## thermal ALD of Rh on Rh(111) from Rh(C2H4)2(acac), then O2, doses: 10 Pa for 2 s then 100 Pa for 10 s, with 5 s purges, acac: acetylacetonate
a mean-field microkinetic model on rev-vdW-DF2 (worse than guessing on published processes) results
remark: this model missed its lab check; depends on steps whose barriers are unknown; the model has no sink for the precursor's carbon, so any that stays limits growth; self-limited growth
net Rh growth per cycle (200 °C): 1.8 atoms/nm²
net Rh growth per cycle (300 °C): 2.7 atoms/nm²
net Rh growth per cycle (400 °C): 3.5 atoms/nm²

## thermal ALD of RhSi on Si-terminated MnP-type RhSi(011) (axes b < a < c) from Rh(CH2CHCH2)(CO)2, then Si2H6, doses: 10 Pa for 2 s then 100 Pa for 10 s, with 5 s purges
a mean-field microkinetic model on r2SCAN+rVV10//rev-vdW-DF2 (worse than guessing on published processes) results
remark: this model missed its lab check; growth from the precursor alone may be false; the model has no sink for the precursor's carbon, so any that stays limits growth; no growth of RhSi, with solid C favoured; that may be false, as this functional puts deposition too far uphill
net Rh growth per cycle (200 °C): 0.00 atoms/nm²
net Si growth per cycle (200 °C): 0.00 atoms/nm²